Calculated properties

compound; system; theory; remark; segregation energy ΔE_seg from a bulk Ir substitutional site (negative if bound) [eV]
Ti at the Σ5 (001) twist boundary in face-centred cubic Ir; replacing the most tightly squeezed iridium atom, one solute atom for every 0.74 nm²; DFT (r2SCAN); this method missed its lab check; 0.08